Simulation summary

formula & space group & system & method & remark & result & experimental value \\
\hline
Sc2CuGa2 & C2/m & neutral Cu vacancy, 30-atom cell & DFT-LDA & - & density of states within about 0.4 eV of the Fermi level 0.780 states/eV per atom & - \\
F6 Ga1 Ni1 Tl1 & P312 & neutral nickel self-interstitial, calculated in a cell of 27 atoms & r2SCAN meta-GGA & - & calculated gap between filled and empty levels 0.492 eV & - \\
In1 N6 Sc2 Y3 & Cmmm & - & r2SCAN+D3(BJ)-ATM & - & volume 13 Å³/atom & - \\
CoTeBr & Pmmn & sheet, 2 layers & PBEsol+SOC & - & work function 5.6 eV & - \\
N1 Sc1 Ti1(100) slab & Pnma & 10.6 Å thick film & MS-PBEl & doubtful: it includes the strain energy of another functional's geometry & surface energy 1.7 J/m2 & - \\
Ti4AlSiN2 & P-6m2 & neutral Al vacancy, 32-atom cell, from the pure elements & DFT (PBEsol) & - & formation energy 3.3 eV & - \\
Cu1 Mg3 Sc4 & P4/mmm & cadmium replacing magnesium (13-fold site), 1 of 12 replaced & HSE06 hybrid DFT & - & density of states within about 0.4 eV of the Fermi level 0.599 states/eV per atom & - \\
ordered Mg₀.₅Hg₀.₅S(100) slab & Pna2₁ & 14.2 Å thick film & DFT (PBEsol) & - & surface energy 0.4 J/m2 & - \\
ordered Hf₁.₅Zr₀.₅CN & R3m & boron replacing carbon (next to 3 Hf and 3 Zr), 1 of 8 replaced & r2SCAN+D3(BJ) & - & density of states within about 0.4 eV of the Fermi level 0.213 states/eV per atom & - \\
Al3 Ir2 Pd1 Zr3 & P6̄2m & - & r2SCAN meta-GGA & - & lattice constant a 7.135 Å; lattice constant c 3.557 Å; density 8.952 g/cm³; mean distance to the nearest neighbour 2.665 Å; shortest distance between two atoms 2.556 Å & - \\
K1 O3 Ru1(101̄1) slab & R3̄m & 13.4 Å thick film & SevenNet-l3i5 (machine-learned potential) & - & surface energy 0.2 J/m2 & - \\
Ca2 Cu3 Zn1(101̄0) slab & P6₃/mmc & 13.8 Å thick film & SOGGA & doubtful: it includes the strain energy of another functional's geometry & surface energy 0.8 J/m2 & - \\
Ca2MgRh2 & C2/m & - & r2SCAN meta-GGA & - & density of states within about 0.4 eV of the Fermi level 0.508 states/eV per atom; shear modulus (Hill average) 28.92 GPa; Young's modulus (Hill average) 75.99 GPa; Poisson's ratio (Hill average) 0.314; longitudinal speed of sound in a polycrystal 4.694 km/s; transverse speed of sound in a polycrystal 2.444 km/s & - \\
Au1 In1 La1(110) slab & Pnma & 8.1 Å thick film & r2SCAN meta-GGA & - & density of states within about 0.2 eV of the Fermi level 0.537 states/eV per atom & - \\
Al1 B1 Ga4 N4 Sb2 & Cm & - & optB88-vdW & - & formation energy -0.2 eV/atom & - \\
B1 Ni3 & I4̄ & - & r2SCAN meta-GGA & - & formation energy -0.2 eV/atom & B1 Ni3 (orthorhombic, Pnma): formation enthalpy -88.9 kJ/mol (298 K) \\
BiTe2 & C2/m & sheet, 3 layers & r2SCAN+rVV10 & - & ionization energy 4.6 eV & - \\
NaCl-type InSe & - & niobium replacing indium, 1 of 16 replaced & r2SCAN+SOC & - & density of states within about 0.4 eV of the Fermi level 0.404 states/eV per atom & - \\
Te2 Ti3 & I4/mmm & - & HSE06+D3(BJ) & - & density of states within about 0.4 eV of the Fermi level 0.531 states/eV per atom & - \\
Pd1 Pt9 Ti2 & P4/mmm & cobalt replacing platinum (site 3 of 4), 1 of 18 replaced & r2SCAN meta-GGA & - & substitution energy 0.4 eV & - \\
Te8 Ti5 & C2/m & neutral tellurium vacancy (site 1 of 3), supercell size: 26 atoms, chemical potential limit: Te-rich & optB88-vdW & doubtful: it includes the strain energy of another functional's geometry & formation energy 3.0 eV & - \\
double perovskite MgLa₂GeO₆ & - & sodium replacing lanthanum, 1 of 8 replaced & SevenNet-0 (machine-learned potential) & - & substitution energy 7.2 eV & - \\
KHBr2 & I4/mcm & - & PET-MAD-S 1.6 (machine-learned potential) & - & lowest optical phonon at the zone centre (negative if imaginary) 38.40 cm⁻¹ & - \\
KAcCl4 & P4/mmm & - & DFT (PBEsol) & - & shear modulus (Hill average) 13.39 GPa; Young's modulus (Hill average) 34.65 GPa; elastic constant C11 58.20 GPa; elastic constant C12 28.38 GPa & - \\